Computed values

[r²SCAN] Ti5Si3Te [P21/c]: average surface energy γ_avg of the Wulff particle = 0.57 J/m^2, Wulff area ratio A_{hkl}/A_total for the dominant form = 77 %, flatness of the equilibrium crystal shape = 6.03, elongation of the crystal's equilibrium form = 1.03, degree of sphericity of the equilibrium crystal habit = 0.55, formation energy of a 5 nm nanoparticle = -0.669 eV/atom
[r²SCAN] BaSrCa4Ru8Si8 [Amm2, orthorhombic]: average surface energy γ_avg of the Wulff particle = 0.64 J/m^2, Wulff area ratio A_{hkl}/A_total for the dominant form = 73 %, flatness of the equilibrium crystal shape = 5.49, elongation of the crystal's equilibrium form = 1, degree of sphericity of the equilibrium crystal habit = 0.59, formation energy of a 5 nm nanoparticle = -0.554 eV/atom
[r²SCAN] Li14MnN5 [Cmmm, orthorhombic]: average surface energy γ_avg of the Wulff particle = 0.65 J/m^2, Wulff area ratio A_{hkl}/A_total for the dominant form = 46 %, flatness of the equilibrium crystal shape = 1.06, elongation of the crystal's equilibrium form = 2.19, formation energy of a 5 nm nanoparticle = -0.376 eV/atom
[r²SCAN] MoB2O6 [Pnma, orthorhombic]: average surface energy γ_avg of the Wulff particle = 0.26 J/m^2, Wulff area ratio A_{hkl}/A_total for the dominant form = 35 %, flatness of the equilibrium crystal shape = 1.02, elongation of the crystal's equilibrium form = 1.21, degree of sphericity of the equilibrium crystal habit = 0.85, formation energy of a 5 nm nanoparticle = -2.264 eV/atom
[r²SCAN+rVV10] In13Ga3Sb22 [P3m1]: average surface energy γ_avg of the Wulff particle = 0.48 J/m^2, Wulff area ratio A_{hkl}/A_total for the dominant form = 35 %, flatness of the equilibrium crystal shape = 1, elongation of the crystal's equilibrium form = 1.13, degree of sphericity of the equilibrium crystal habit = 0.87, formation energy of a 5 nm nanoparticle = 0.005 eV/atom
[r²SCAN+rVV10] T12-germanium: average surface energy γ_avg of the Wulff particle = 1.16 J/m^2, Wulff area ratio A_{hkl}/A_total for the dominant form = 25 %, flatness of the equilibrium crystal shape = 1.05, elongation of the crystal's equilibrium form = 1, degree of sphericity of the equilibrium crystal habit = 0.98, formation energy of a 5 nm nanoparticle = 0.253 eV/atom [expt.: Ge (Fd-3m): surface energy 1.06 J/m² ({111} implied)]
[r²SCAN] Ca5Mo2Re6O32 [P-1, triclinic]: average surface energy γ_avg of the Wulff particle = 0.32 J/m^2, Wulff area ratio A_{hkl}/A_total for the dominant form = 34 %, flatness of the equilibrium crystal shape = 1.42, elongation of the crystal's equilibrium form = 1.15, degree of sphericity of the equilibrium crystal habit = 0.87, formation energy of a 5 nm nanoparticle = -2.235 eV/atom
[r²SCAN+rVV10] La2S3 [I-42d]: average surface energy γ_avg of the Wulff particle = 0.89 J/m^2, Wulff area ratio A_{hkl}/A_total for the dominant form = 32 %, flatness of the equilibrium crystal shape = 1.03, elongation of the crystal's equilibrium form = 1, degree of sphericity of the equilibrium crystal habit = 0.97, formation energy of a 5 nm nanoparticle = -2.348 eV/atom